Calculated properties

compound; case; functional; remark; result
adsorbate-free Ru(0001); band of the Si-H stretch of SiH bonded to three Ru (one mode per cell) at the reacting site after the step SiH3(NiPr2) → SiH3* + NiPr2*, 1.0 nm² cell; r²SCAN+rVV10; the product may have lower forms; "average length of the bonds undergoing the stretching vibration 1.487 Å; Cartesian interatomic force constant along the bond 16.4 eV/Å²"
(2×1)-reconstructed Si(100) surface with each dimer atom capped by a single H; band of the Si-H stretch of SiH bonded to three Si (3 modes per cell) at the reacting site before the step Si-H* + Hf(NEt2)4 → Si-Hf(NEt2)3* + HNEt2, 1.2 nm² cell; r²SCAN+rVV10; -; "average length of the bonds undergoing the stretching vibration 1.493 Å; Cartesian interatomic force constant along the bond 16.1 eV/Å²"
(101)-oriented alpha-cristobalite SiO2 with 4.9 Q3 Si-OH surface sites per nm²; "band of the Hf-O stretch of O bonded to Hf and Si (mixed with the Si-O stretch of O bonded to Hf and Si; one mode per cell) at the reacting site after the step Hf-O-H* + SiH3(NiPr2) → Hf-O-SiH3* + HNiPr2 (earlier: HfCl4 binds at O-H and loses Cl as HCl, then H2O replaces the grafted group's Cl with OH, releasing HCl (three times)), 1.6 nm² cell"; r²SCAN+rVV10; the product may have lower forms; "average length of the bonds undergoing the stretching vibration 1.927 Å; Cartesian interatomic force constant along the bond 21.5 eV/Å²"
adsorbate-free Mo(110); "band of the C-H stretch of CH3 bonded to N (the higher in wavenumber of 2 such; 2 modes per cell) at the reacting site before the step NMe2* + H* → HNMe2 (earlier: HNMe2 dissociates at a bond to H), 1.1 nm² cell"; rev-vdW-DF2; -; average length of the bonds undergoing the stretching vibration 1.108 Å
hydroxylated (0001) face of La2O3 in the hexagonal phase with an areal density of 10.0 OH per nm²; "band of the antisymmetric La-O stretch of O bonded to three La and Si (mixed with the skeletal bend at Si bonded to three C and O; skeletal bend at La bonded to six O; one mode per cell) at the reacting site after the step O-H* + SiMe3(NMe2) → O-SiMe3* + HNMe2, 1.2 nm² cell"; rev-vdW-DF2; "one of several forms of this termination; the product may have lower forms"; average length of the bonds undergoing the stretching vibration 2.874 Å
bare W(110); band of the antisymmetric W-C stretch of C bonded to O and three W (one mode per cell) at the reacting site after the step Ru(dmbd)(CO)3 → Ru(dmbd)(CO)2* + CO* (dmbd = 2,3-dimethylbutadiene), 1.1 nm² cell; rev-vdW-DF2; the product may have lower forms; average length of the bonds undergoing the stretching vibration 2.088 Å
adsorbate-free Rh(111); "band of the C-H stretch of CH3 bonded to two Rh (the lower in wavenumber of 2 such; one mode per cell) at the reacting site after the step AlMe3 → AlMe2* + Me*, 1.0 nm² cell"; rev-vdW-DF2; the product may have lower forms; average length of the bonds undergoing the stretching vibration 1.168 Å
hydroxylated α-Al2O3(0001), with 15.3 bridging OH per nm²; band of the antisymmetric Si-C stretch of CH3 bonded to Si (one mode per cell) at the reacting site after the step O-H* + O-SiMe2(NMe2)* → (O)2SiMe2* + HNMe2 (earlier: SiMe2(NMe2)2 binds at O-H and loses NMe2 as HNMe2), 1.4 nm² cell; r²SCAN+rVV10; the product may have lower forms; "average length of the bonds undergoing the stretching vibration 1.878 Å; Cartesian interatomic force constant along the bond 14.1 eV/Å²; relative contribution of the named vibration to the band 68 %"
β-Si3N4(0001) (NH2: 6.0 nm⁻², NH: 6.0 nm⁻²); band of the symmetric N-H stretch of NH2 bonded to Si (one mode per cell) at the reacting site before the step N-H* + N-HfCl3* → (N)2HfCl2* + HCl (earlier: HfCl4 binds at N-H and loses Cl as HCl), 1.5 nm² cell; PBEsol; -; average length of the bonds undergoing the stretching vibration 1.019 Å
Si0.5Ge0.5(100), dimers OH-terminated on Si and H-terminated on Ge, alternating sides along the row; band of the symmetric C-H stretch of CH3 bonded to N (6 modes per cell) at the reacting site after the step O-H* + Hf(NMe2)4 → O-Hf(NMe2)3* + HNMe2, 1.2 nm² cell; PBEsol; "one random arrangement of the alloy; the product may have lower forms"; average length of the bonds undergoing the stretching vibration 1.113 Å
adsorbate-free Al(111); "band of the symmetric C-H stretch of CH3 bonded to N (mixed with the antisymmetric C-H stretch of CH3 bonded to N; 8 modes per cell) at the reacting site after the step Hf(NMe2)4 → Hf(NMe2)3* + NMe2*, 1.1 nm² cell"; rev-vdW-DF2; the product may have lower forms; average length of the bonds undergoing the stretching vibration 1.111 Å
amorphous InGaZnO4 surface with 6.9 OH groups per nm²; band of the antisymmetric C-H stretch of CH3 bonded to C (6 modes per cell) at the reacting site before the step O-H* + O-SiH2(NHtBu)* → (O)2SiH2* + tBuNH2 (earlier: SiH2(NHtBu)2 binds at O-H and loses NHtBu as tBuNH2), 1.2 nm² cell; r²SCAN+rVV10; one small patch, and a learned potential made the glass; "average length of the bonds undergoing the stretching vibration 1.094 Å; Cartesian interatomic force constant along the bond 29.6 eV/Å²"
bare AlN(10-10) surface with no adsorbates; "band of the antisymmetric Al-N stretch of N bonded to three Al and Si (mixed with the Si-C stretch of CH3 bonded to Al and Si; the lower in wavenumber of 2 such; one mode per cell) at the reacting site after the step SiMe3(NMe2) → SiMe3* + NMe2*, 0.9 nm² cell"; rev-vdW-DF2; the product may have lower forms; average length of the bonds undergoing the stretching vibration 1.957 Å
Ge(100)-(2×1):H,OH (one of each per dimer, OH at the same end of every dimer in a row); band of the Ge-O stretch of OH bonded to Ge (3 modes per cell) at the reacting site before the step O-H* + Hf(NEtMe)4 → O-Hf(NEtMe)3* + HNEtMe, 1.3 nm² cell; PBEsol; -; average length of the bonds undergoing the stretching vibration 1.814 Å
hydroxylated monoclinic HfO2(-111), with 2.3 terminal OH and 2.3 bridging OH per nm²; band of the antisymmetric C-H stretch of CH3 bonded to C (3 modes per cell) at the reacting site after the step O-H* + AlEt3 → O-AlEt2* + C2H6, 1.3 nm² cell; PBEsol; the product may have lower forms; average length of the bonds undergoing the stretching vibration 1.106 Å